First-principles data

| formula | theory | remark | result |
|---|---|---|---|
| LuSi/AlGaN$_2$(10$\bar{1}$0) stack | r2SCAN with HSE06 band edges | this method failed its lab check | E$_c$ − E$_F$ at the interface 1.75 eV; E$_F$ − E$_v$ at the interface 2.43 eV |
| tetragonal CuMnAs(001)/rhombohedral BaTiF$_6$(10$\bar{1}$0) | r2SCAN+rVV10 with HSE06 band edges | this method failed a lab check: a barrier's change between two metals on one substrate | E$_c$ − E$_F$ at the interface 0.62 eV; E$_F$ − E$_v$ at the interface 6.02 eV |
| Im-3m V(110) on P3121 GeO2(10-11) | r2SCAN+rVV10 with HSE06 band edges | this method failed a lab check: a barrier's change between two metals on one substrate | E$_c$ − E$_F$ at the interface 0.20 eV; E$_F$ − E$_v$ at the interface 5.23 eV |
| monolayer arsenene on RuO2(110) | r2SCAN+rVV10 with HSE06 band edges | this method failed a lab check: a barrier's change between two contacts, against spectra | E$_c$ − E$_F$ at the interface 0.475 eV; E$_F$ − E$_v$ at the interface 1.63 eV |
| 4H-SiC/a-Si$_{0.9}$La$_{0.1}$O$_{1.19}$N$_{0.51}$ interface | r2SCAN with hybrid band edges | a learned potential made the glass; this method failed a lab check: barrier for electrons | conduction-band offset ΔE$_c$ (barrier for electrons) 2.252 eV |
| CaAl$_2$/Si(111) stack | r2SCAN with HSE06 band edges | this method failed its lab check | E$_c$ − E$_F$ at the interface 0.43 eV; E$_F$ − E$_v$ at the interface 0.69 eV |
| TiAl$_3$/Ge(111) stack | r2SCAN with HSE06 band edges | this method failed its lab check | E$_c$ − E$_F$ at the interface 0.58 eV; E$_F$ − E$_v$ at the interface 0.08 eV |
| Ir(111) on Ca-ended CaTiO3(010) (orthorhombic perovskite structure) | r2SCAN+rVV10 with HSE06 band edges | - | E$_c$ − E$_F$ at the interface 1.62 eV |
| Ti$_2$Pd/O-terminated diamond(001) stack | r2SCAN with HSE06 band edges | this method failed its lab check | E$_c$ − E$_F$ at the interface 2.95 eV; E$_F$ − E$_v$ at the interface 2.35 eV |
| Be(0001) bonded to wurtzite-type AlN(11$\bar{2}$0) | r2SCAN+rVV10 with HSE06 band edges | - | E$_c$ − E$_F$ at the interface 2.83 eV |
| Tb/AlGaN$_2$(000$\bar{1}$) stack | r2SCAN with HSE06 band edges | this method failed its lab check; 4f levels left out | E$_c$ − E$_F$ at the interface 2.04 eV; E$_F$ − E$_v$ at the interface 2.14 eV |
| monolayer PtTe2 on NiAl(110) | r2SCAN+rVV10 with HSE06 band edges | this method failed a lab check: a barrier's change between two contacts, against spectra | E$_c$ − E$_F$ at the interface 0.855 eV; E$_F$ − E$_v$ at the interface -0.204 eV |
| Pt3Pb on GaN(0001) | r2SCAN with HSE06 band edges | this method failed its lab check | E$_c$ − E$_F$ at the interface 1.46 eV; E$_F$ − E$_v$ at the interface 1.70 eV |
| hexagonal TaB$_2$(10$\bar{1}$1)/C-type Gd$_2$O$_3$(110) | r2SCAN+rVV10 with HSE06 band edges | this method failed a lab check: a barrier's change between two metals on one substrate; 4f levels left out | E$_c$ − E$_F$ at the interface 1.92 eV; E$_F$ − E$_v$ at the interface 3.47 eV |
| FeNi$_3$/Ge(001) stack | r2SCAN with HSE06 band edges | this method failed its lab check | E$_c$ − E$_F$ at the interface 0.54 eV; E$_F$ − E$_v$ at the interface 0.11 eV |
| HfW$_2$/Cd$_2$SeTe(001) stack | r2SCAN with HSE06 band edges | this method failed its lab check | E$_c$ − E$_F$ at the interface 0.06 eV; E$_F$ − E$_v$ at the interface 1.04 eV |
| Ru/BP(110) stack | r2SCAN with HSE06 band edges | this method failed a lab check: a barrier's change between two contacts on one III–V crystal; this method failed a lab check: a barrier's change between two nitrides or other such compounds on Si or Ge | E$_c$ − E$_F$ at the interface 1.22 eV; E$_F$ − E$_v$ at the interface 0.72 eV |
| MAX-phase Zr$_2$InN(0001)/tetragonal InGaAs$_2$(112) [zincblende (110)] | r2SCAN+rVV10 with HSE06 band edges | this method failed a lab check: a barrier's change between two metals on one substrate | E$_c$ − E$_F$ at the interface -0.31 eV; E$_F$ − E$_v$ at the interface 0.87 eV |
| CuAu(101) bonded to fluorite-type CdF$_2$(110) | r2SCAN+rVV10 with HSE06 band edges | - | E$_c$ − E$_F$ at the interface 0.93 eV |
| Sb(0001) bonded to Li-terminated γ-LiAlO2-type LiAlO$_2$(101) | r2SCAN+rVV10 with HSE06 band edges | - | E$_c$ − E$_F$ at the interface 3.73 eV |
| rhombohedral SrSn$_2$As$_2$(0001)/tetragonal Zr$_3$GeO$_8$(001) | r2SCAN+rVV10 with HSE06 band edges | this method failed a lab check: a barrier's change between two metals on one substrate | E$_c$ − E$_F$ at the interface 1.22 eV; E$_F$ − E$_v$ at the interface 4.50 eV |
| hexagonal AuSn(10$\bar{1}$1)/monoclinic HgCdO$_2$(100) | r2SCAN+rVV10 with HSE06 band edges | this method failed a lab check: a barrier's change between two metals on one substrate | E$_c$ − E$_F$ at the interface 0.07 eV; E$_F$ − E$_v$ at the interface 1.78 eV |
| ZrOs/3C-SiC(001) stack | r2SCAN with HSE06 band edges | this method failed its lab check | E$_c$ − E$_F$ at the interface 0.31 eV; E$_F$ − E$_v$ at the interface 1.91 eV |
| LaPd$_3$/InGaP$_2$(110) stack | r2SCAN with HSE06 band edges | this method failed its lab check | E$_c$ − E$_F$ at the interface 0.81 eV; E$_F$ − E$_v$ at the interface 0.93 eV |